Q: What does DFT-r2SCAN give for YPd2CuAl4 (R-3m, #166)?
A: The interband ε2 at 3 eV is 9.8 and the interband ε2 at 5 eV is 7.0.

Q: What does r²SCAN+rVV10 give for ordered Ga0.5Al0.5S (C2/c, #15)?
A: The DOS effective mass md* of the conduction band is 1.1 m_e, the Nc at room temperature is 2.9e+19 cm^-3, the energy offset of the second conduction band from the first is 0.20 eV, the hole effective mass is 0.72 m_e, the density of states effective mass of holes is 0.78 m_e and the valence band effective density of states Nv at room temperature is 1.7e+19 cm^-3.

Task: estimate the DFT-r2SCAN result for Cs2NaRuOF5 (I4mm, #107).
Answer: me* 31.00 m_e

Q: What does r²SCAN+U give for Sr6CuRu2O12 (C2/m, #12)?
A: The principal EFG component Vzz at the Cu site is 19.8 ×10²¹ V/m², the EFG asymmetry (Cu) is 0.00, the size of the Cu NMR quadrupolar coupling CQ is 105 MHz, the Cu NQR frequency ν_NQR (highest line) is 52.7 MHz, the principal EFG component Vzz at the Ru site is -0.68 ×10²¹ V/m² and the EFG asymmetry (Ru) is 0.92.

Q: What does DFT-HSE06 give for C8H12CuN6O4 (P-1)?
A: The calculated direct gap Eg^dir is 3.68 eV.

Task: estimate the DFT-r2SCAN result for Sr2MnFeO6 (Fm-3m).
Answer: average spin moment ms per Mn site including the moments it induces 3.25 Bohr magnetons and average spin moment ms per Fe site including the moments it induces 3.77 Bohr magnetons

Task: estimate the DFT-r2SCAN result for Zr2FeZn (P4/mmm, #123).
Answer: real permittivity ε′ at 633 nm 5.8 and optical dielectric constant (imaginary part, 633 nm) 19

Q: What does DFT-r2SCAN give for VRh6Sn (P4/mmm, #123)?
A: The DOS at the Fermi level is 0.59 per eV per atom.

Task: estimate the DFT-r2SCAN result for the 121Sb Mössbauer spectrum of Pd6AlSb2 (P-62m).
Answer: Sb isomer shift δ (vs. InSb) 1.00 mm/s, Sb quadrupole coupling constant -6.02 mm/s, principal EFG component Vzz at the Sb site 13.7 ×10²¹ V/m² and EFG asymmetry (Sb) 0.00

Q: What does DFT-r2SCAN give for Ti2ZnSn (I4/mmm, #139)?
A: The bare plasma frequency ωpl is 4.13 eV, the root mean square (RMS) electron velocity on the Fermi surface is 4.04 ×10⁵ m/s, the ρ0 × λ is 12.1 ×10⁻¹⁶ Ω m², the smallest intraband plasma frequency is 3.81 eV, the highest plasma frequency ωp in any direction is 4.29 eV and the ρ0λ along the best axis is 11.3 ×10⁻¹⁶ Ω m².

Q: What does DFT-r2SCAN give for La2ScPt3Ge4 (P-4m2)?
A: The mean interband ε″ (800–2500 nm) is 25.

Task: estimate the r²SCAN with spin–orbit coupling result for V6Cr5Co (Immm, #71).
Answer: MCA constant 0.0085 MJ/m³, magnetocrystalline anisotropy energy 0.0007 meV per magnetic atom and μ₀M_spin 0.17 T

Task: estimate the r²SCAN+U result for Na3LiMn2O6 (C2/m, #12).
Answer: elastic modulus c46 13.8 GPa

Task: estimate the r²SCAN+rVV10 shifted to the HSE06 gap result for LuCl3 (R-3).
Answer: direct-transition absorption onset at α = 1 × 10⁴ cm⁻¹ 6.59 eV, calculated absorption threshold measured from the band-gap energy 0.30 eV, direct-transition absorption onset at α = 10 × 10⁴ cm⁻¹ 6.79 eV, α_dir(589 nm) 0.00 per μm and η_max of an ideal 0.5 μm thick solar cell (direct transitions only) 0.0 %

Task: estimate the r²SCAN with spin–orbit coupling result for NiMn2S4 (Fd-3m, #227).
Answer: μ₀M_spin 0.59 T

Task: estimate the DFT-HSE06 result for LuAl(BO3)2 (R-3).
Answer: calculated electronic band gap 7.78 eV

Task: estimate the DFT-r2SCAN result for ordered LaIn0.2Al0.8 (P4/mmm, #123).
Answer: first-neighbor distance r(La–Al) 3.30 angstrom and first-neighbor distance r(La–In) 3.41 angstrom

Task: estimate the DFT-r2SCAN result for IrZn2 (I4/mmm).
Answer: average atomic basin volume of iridium from Bader analysis 18.8 Å^3 and average atomic basin volume of zinc from Bader analysis 11.0 Å^3

Q: What does DFT-r2SCAN give for PrCoIn5 (P4/mmm, #123)?
A: The ΔHf is -0.33 eV atom⁻¹.

Q: What does r²SCAN+U+rVV10 give for CuRuI6 (C2/m)?
A: The magnetic moment per atom is 0.00 μ_B/atom.

Q: What does DFT-r2SCAN give for Y3RuZn (Fmmm, #69)?
A: The elastic modulus c11 is 145 GPa, the elastic modulus c12 is 33.5 GPa, the elastic modulus c13 is 40.4 GPa, the elastic modulus c22 is 89.6 GPa, the elastic modulus c23 is 41.3 GPa and the elastic modulus c33 is 106 GPa.

Task: estimate the r²SCAN+rVV10 shifted to the HSE06 gap result for C8H20N2NiO6 (P2_1/c, #14).
Answer: RI at 589 nm (vibration direction 6° from a) 1.55, b-axis refractive index at 589 nm 1.56 and refractive index approximately perpendicular to (001) at a wavelength of 589 nm 1.58

Q: What does DFT-r2SCAN give for K2CdGe2O6 (C222_1, #20)?
A: The 3p orbital population per K atom (occupied states) is 6.0, the centre of gravity of the occupied K 3p states with respect to the top of the valence band is -11.52 eV, the 4d orbital population per Cd atom (occupied states) is 9.9, the centre of gravity of the occupied Cd 4d states with respect to the top of the valence band is -6.02 eV, the 4s orbital population per Ge atom (occupied states) is 0.5 and the centre of gravity of the occupied Ge 4s states with respect to the top of the valence band is -6.78 eV.

Task: estimate the DFT-r2SCAN result for Zr2Cu2Al (Cmmm, #65).
Answer: nearest-neighbour spacing d(Cu–Cu) 2.50 angstrom, first-neighbor distance r(Cu–Al) 2.57 angstrom and first-neighbor distance r(Zr–Cu) 2.77 angstrom